Computed values

When a neutral Pt vacancy (V_Pt) (14-fold site) in Pt3NiAl4 intermetallic (P4/mmm) (32-atom cell) is calculated with HSE, the electronic DOS in a window of about ±0.4 eV centered on the Fermi energy is 0.276 states/eV per atom. When a neutral He interstitial (He_i) in BaAu12 intermetallic (C2/m) (26-atom cell) is calculated with OFR2, the electronic DOS in a window of about ±0.4 eV centered on the Fermi energy is 0.240 states/eV per atom. We ran HSE on a neutral Te-on-Sc antisite (13-fold site) in Sc6CoTe2 (P-62m) (27-atom cell) and found that its electronic DOS in a window of about ±0.4 eV centered on the Fermi energy is 0.649 states/eV per atom. We ran HSE on a neutral K vacancy (V_K) in potassium niobium ruthenium oxide (K2NbRuO6) (Fm-3m) (30-atom cell) and found that its electronic DOS in a window of about ±0.4 eV centered on the Fermi energy is 0.367 states/eV per atom. We ran r²SCAN on Fe-site Mn (Mn_Fe) in FeCo3Ga2 intermetallic (P4/mmm) (1 in 4) (remark: doubtful: the cells may be in different spin or electronic states, so their differences needn't come from the stated change) and found that its electronic DOS in a window of about ±0.4 eV centered on the Fermi energy is 0.348 states/eV per atom, its spin polarization near the Fermi level is 8.37 % and its cell spin magnetic moment is 19.81 Bohr magnetons. We ran r2SCAN+SOC on a sheet of ScGeTe3 and found that its electronic DOS in a window of about ±0.4 eV centered on the Fermi energy is 0.390 states/eV per atom. We ran r2SCAN+rVV10 on Ir substituting for Co (next to 6 Co) in TiTa3Co7Cu (P3m1) (1 in 21) and found that its electronic DOS in a window of about ±0.4 eV centered on the Fermi energy is 1.020 states/eV per atom, its spin polarization near the Fermi level is -6.44 %, its cell spin magnetic moment is 30.25 Bohr magnetons and its largest atomic spin magnetic moment is 1.669 Bohr magnetons. We ran HISS on a neutral Au vacancy (V_Au) (site 3 of 6) in SrAu10Zn2 intermetallic (P-1) (26-atom cell) and found that its electronic DOS in a window of about ±0.4 eV centered on the Fermi energy is 0.247 states/eV per atom. When vanadium-site W (W_V) in Sc2VNi9 intermetallic (P4/mmm) (1 in 4) is calculated with r2SCAN+rVV10, the electronic DOS in a window of about ±0.4 eV centered on the Fermi energy is 0.593 states/eV per atom. When Au substituting for Rh (site 1 of 2) in Ca2Rh4NiB4 (Fmmm) (1 in 12) is calculated with r²SCAN, the electronic DOS in a window of about ±0.4 eV centered on the Fermi energy is 0.204 states/eV per atom. We ran GAM on ScHf2NbCo8 intermetallic (R3m) and found that its electronic DOS in a window of about ±0.4 eV centered on the Fermi energy is 1.377 states/eV per atom. When Al-site Ga (Ga_Al) in MnAl intermetallic (P4/mmm) (10% Ga) is calculated with GGA-PBEsol, the electronic DOS in a window of about ±0.4 eV centered on the Fermi energy is 0.587 states/eV per atom, the spin polarization near the Fermi level is -39.22 %, the cell spin magnetic moment is 22.6 Bohr magnetons and the largest atomic spin magnetic moment is 2.307 Bohr magnetons.